Calculated properties

When a Hf atom (in C6H16HfN2; bonded to 2 N, and to 3 O of the surface) of the adsorbed product of the step O-H* + O-Hf(NEtMe)3* → (O)2Hf(NEtMe)2* + HNEtMe (earlier: Hf(NEtMe)4 binds at O-H and loses NEtMe as HNEtMe) on InGaZnO$_{4}$ (amorphous, 6.9 surface OH per nm²) (coverage 0.86 per nm²) is calculated with HSE06 ΔSCF on r2SCAN+rVV10 geometries (remark: its lab check passed, but had no case like this; one small patch, and a learned potential made the glass; the surface is metastable, as it has a lower form; its calibration, in a metal, may not carry over; the product may have lower forms; less sure for a transition metal in a compound), the Hf 4f7/2 core-level binding energy (CLBE, from the surface's pre-adsorption vacuum level, aligned to one measured peak) is 20.71 eV.
We ran PBEsol ΔSCF on r2SCAN+rVV10 geometries on a Hf atom (in Cl3Hf; bonded to 3 Cl, and to 3 O of the surface) of the adsorbed product of the step HfCl4 → HfCl3* + Cl* on clean α-quartz SiO$_{2}$(0001), reconstructed with Si–O–Si bridges (coverage 0.70 per nm²) (remark: its lab check passed, but had no case like this; its calibration, in a metal, may not carry over; the product may have lower forms; less sure for a transition metal in a compound) and found that its Hf 4f7/2 core-level binding energy (CLBE, from the surface's pre-adsorption vacuum level, aligned to one measured peak) is 22.64 eV.
We ran PBEsol ΔSCF on r2SCAN+rVV10 geometries on a surface Hf atom (bonded to 6 O, and to Co of the adsorbate; 1.1 Å below the adsorbate-free surface's top heavy atom) beside intact adsorbed CoCp(CO)2 on clean m-HfO$_{2}$(001) (coverage 0.95 per nm²) (remark: its lab check passed, but had no case like this; the surface is metastable, as it has a lower form; its calibration, in a metal, may not carry over; a bond of the surface opens; less sure, as electrons probably drifted into a level that the hole pulls down; less sure for a transition metal in a compound) and found that its Hf 4f7/2 core-level binding energy (CLBE, from the surface's pre-adsorption vacuum level, aligned to one measured peak) is 21.55 eV.
When a Hf atom (in C4H12HfN2; bonded to 2 N, and to 3 O of the surface) of the adsorbed product of the step O-H* + O-Hf(NMe2)3* → (O)2Hf(NMe2)2* + HNMe2 (earlier: Hf(NMe2)4 binds at O-H and loses NMe2 as HNMe2) on Ta$_{2}$O$_{5}$ (amorphous, 4.7 surface OH per nm²) (coverage 0.79 per nm²) is calculated with HSE06 ΔSCF on r2SCAN+rVV10 geometries (remark: its lab check passed, but had no case like this; one small patch, and a learned potential made the glass; the surface is metastable, as it has a lower form; its calibration, in a metal, may not carry over; the product may have lower forms; less sure for a transition metal in a compound), the Hf 4f7/2 core-level binding energy (CLBE, from the surface's pre-adsorption vacuum level, aligned to one measured peak) is 20.52 eV.
When a Hf atom (in C8H25HfN4; bonded to 4 N, and to O of the surface) of reacted Hf(NMe2)4 (turned into C8H25HfN4 (with H from the slab, on O)) on Si$_{0.5}$Ge$_{0.5}$(100) with all dimers as OH–Si–Ge–H, alternating in orientation along the row (coverage 0.82 per nm²) is calculated with PBEsol ΔSCF on r2SCAN+rVV10 geometries (remark: its lab check passed, but had no case like this; one random arrangement of the alloy; its calibration, in a metal, may not carry over; other products may be lower; less sure for a transition metal in a compound), the Hf 4f7/2 core-level binding energy (CLBE, from the surface's pre-adsorption vacuum level, aligned to one measured peak) is 19.46 eV.
We ran PBEsol ΔSCF on r2SCAN+rVV10 geometries on a Hf atom (bonded to 4 Cl, and to 3 O of the surface) of intact adsorbed HfCl4 on α-Al$_{2}$O$_{3}$ with a hydroxylated (1$\bar{1}$02) facet carrying terminal OH at 4.1 nm⁻² and bridged OH at 4.1 nm⁻² (coverage 0.82 per nm²) (remark: its lab check passed, but had no case like this; its calibration, in a metal, may not carry over; a bond of the surface opens; less sure for a transition metal in a compound) and found that its Hf 4f7/2 core-level binding energy (CLBE, from the surface's pre-adsorption vacuum level, aligned to one measured peak) is 21.60 eV.
We ran HSE06 ΔSCF on r2SCAN+rVV10 geometries on a Hf atom (in C4H12HfN2; bonded to 2 N, and to 3 O of the surface) of the adsorbed product of the step Hf(NMe2)3* → Hf(NMe2)2* + NMe2* (earlier: Hf(NMe2)4 dissociates at its bond to NMe2) on clean m-ZrO$_{2}$($\bar{1}$11) (coverage 0.75 per nm²) (remark: its lab check passed, but had no case like this; its calibration, in a metal, may not carry over; the product may have lower forms; less sure for a transition metal in a compound) and found that its Hf 4f7/2 core-level binding energy (CLBE, from the surface's pre-adsorption vacuum level, aligned to one measured peak) is 21.81 eV.